Within HISS, H_i near the o-HfO₂(100)/a-SiO₂ interface (1.9 Å into the amorphous SiO2 from interface 1, bonded to 1 O at charge +1, bonded to 1 Si at charge -1) (remark: one site in one model; shallow levels aren't counted; its depth differs with its charge) is found to have a favoured charge state with the Fermi level at the valence band edge of orthorhombic HfO₂ of 1 e and a lowest-energy charge state with the Fermi level at the conduction-band minimum of orthorhombic HfO₂ of -1 e.